Calculated properties

At the r²SCAN+rVV10 level, the etch step (*Ge)SiH2Cl + HF(g) → *GeH + SiH2ClF(g) (HF breaking the last Si-Ge back bond) on hydrogen-terminated germanium (111) with one Ge-H bond per top-layer atom (1.25 nm² cell) shows a length of the newly formed Ge–H bond in the product of 1.54 angstrom.